Calculated properties

rev-vdW-DF2 run on atomic Br/Cu(111), clean surface, at an adsorbate coverage of 1.14 per square nanometre finished: shortest bond from adsorbate Br to surface Cu = 2.52 Å